Simulation summary

compound, case, method, remark, result
"N2O at the CH3-terminated Si(111) surface, one CH3 per topmost Si", "adsorbed as the whole molecule, 0.87 per square nanometre", RPBE-D3//r²SCAN+rVV10, "not checked against measurements; at best metastable, as a reacted form is lower in r2SCAN+rVV10", adsorption energy (negative if bound) -0.14 eV
pristine RuAl (110) facet, "C atom (bonded to 3 H and C; 4.0 Å above the adsorbate-free surface's top heavy atom) of intact adsorbed Si(OEt)4, adsorbate coverage of 1.00 per nm²", r²SCAN on r²SCAN+rVV10 geometries, "at best metastable, as a reacted form is lower", Bader effective charge of carbon in the ground state 0.05 e
polar dissociation of an isolated RuCl2Br2 molecule to RuCl2Br⁺ and Br⁻ by electron impact, -, B2GP-PLYP-D3(BJ)//ωB97X-D3(BJ), not checked against measurements; a ground state's spin is unsure, 0 K thermochemical threshold energy 8.16 eV
gaseous HfCl3(StBu), name: (tert-butanethiolato)trichlorohafnium, ωB97M-V//ωB97X-D3(BJ), -, "E(cation, optimized) − E(cation, neutral geometry) -0.40 eV; negative-ion energy change on relaxing from the neutral's geometry -0.28 eV"
Er-doped rocksalt AlN with 50% of the cation sites substituted, "no applied stress, one SQS realization with cell contents Al24Er24N48", r²SCAN+rVV10, -, cell volume per cation 23.55 Å³
gaseous CuF(NH2), name: amidofluorocopper, B2GP-PLYP-D3(BJ)//ωB97X-D3(BJ), not checked against measurements, ionization energy without geometry relaxation 9.82 eV
gaseous MoCl4(PMe3)2, -, ωB97M(2)//PBE0-D3(BJ), -, broken-symmetry (BS) singlet energy referenced to the triplet 38.6 kJ/mol
α-cristobalite SiO2(101) at a single-silanol coverage of 4.9 groups/nm², "etch step (*O)3SiH + HCl(g) → (*O)2SiHCl + *OH (HCl breaking the Si-O back bond), 1.63 nm² surface cell", rev-vdW-DF2//r²SCAN+rVV10, not checked against measurements, energy change on adsorption of the intact reactant (negative if bound) -0.47 eV; E(product) − E(separated reactants) 0.68 eV; product energy relative to the separated reactants at the best site found 0.05 eV
tetragonal (P42/nmc) Hf0.75Zr0.25O2 with uncompensated vacancies on 6.25% of the O sites, "stress-free, one quasi-random Hf24Zr8O60 cell", r²SCAN+rVV10, -, effective number of nearest neighbors of Hf 6.3; mean bond distance of Hf to its bonded neighbours 2.127 Å; effective number of nearest neighbors of Zr 5.8; mean bond distance of Zr to its bonded neighbours 2.155 Å; effective number of nearest neighbors of O 3.3; mean bond distance of O to its bonded neighbours 2.134 Å
gas-phase dissociation SiH3(iPr) → SiH3 + iPr, -, PBE0-D3(BJ)//ωB97X-D3(BJ), not checked against measurements, D_0 3.24 eV
bond scission in CH3N* yielding CH2N* + H* on Si-terminated HfSi(210) (axes chosen so that b < c < a), -, r²SCAN+rVV10//rev-vdW-DF2, the same calculation in rev-vdW-DF2 missed its lab check, activation barrier relative to the adsorbed reactant 0.99 eV
gas-phase ligand-exchange reaction Ir(CH2CHCH2)(CO)3 + AlCl3 → IrCl(CO)3 + Al(CH2CHCH2)Cl2, -, collision-limit rate theory on CCSD(T)//ωB97X-D3(BJ), "not checked against measurements; no saddle was found, and the real rate may be far lower; one step's saddle wasn't found in DFT", upper bound on log10 k_HPL at 100 °C (k in cm³/molecule/s) -20.7; upper bound on log10 k_HPL at 200 °C (k in cm³/molecule/s) -18.0; upper bound on log10 k_HPL at 300 °C (k in cm³/molecule/s) -16.2; upper bound on log10 k_HPL at 400 °C (k in cm³/molecule/s) -14.9